First-principles data

crystal	case	theory	remark	electronic energy of the first intermediate relative to the separated reactants (adduct) [kJ/mol]
aqueous Si-Si bond oxidation reaction SiH$_2$(OH)-Si(SiH$_3$)$_3$ + H$_2$O$_2$ (cluster model of silicon)	3 further explicit waters, etchant at 1 mol/L, multistep oxidation	ωB97M-V/SMD//B3LYP-D4	this method missed its lab check; a structure keeps a stray imaginary mode	7.5